## TaNb2Mo5 (space group I4/mmm)
r2SCAN results
computed fundamental gap including spin–orbit effects: 0.00 eV

## Hf₄FeCo (space group I422, No. 97)
r2SCAN results
computed fundamental gap including spin–orbit effects: 0.00 eV

## Hf₆CoSb₂ (space group P6̄2m, No. 189)
r2SCAN results
computed fundamental gap including spin–orbit effects: 0.00 eV

## Cs₄TlBi₃ (space group Pmm2, No. 25)
HSE06 results
computed fundamental gap including spin–orbit effects: 0.00 eV

## FeRuIrGa (space group F4̄3m, No. 216)
r2SCAN results
computed fundamental gap including spin–orbit effects: 0.00 eV

## Sr2InBiP (space group P21/m)
HSE06 results
computed fundamental gap including spin–orbit effects: 0.00 eV

## Pu₂SeCl₂ (space group R3̄m, No. 166)
r²SCAN+rVV10 results
computed fundamental gap including spin–orbit effects: 0.00 eV

## Li6CdTl5 (space group Immm)
r2SCAN results
computed fundamental gap including spin–orbit effects: 0.00 eV

## Pt₂AlSi (space group P4mm, No. 99)
r2SCAN results
computed fundamental gap including spin–orbit effects: 0.00 eV

## Ni₁₂PtSb₃ (space group P4/mmm, No. 123)
r2SCAN results
computed fundamental gap including spin–orbit effects: 0.00 eV

## La₄GeSb₂Se (space group P2/m, No. 10)
HSE06 results
computed fundamental gap including spin–orbit effects: 0.00 eV

## Sc2TaNbC4 (space group P2/m)
HSE06 results
computed fundamental gap including spin–orbit effects: 0.00 eV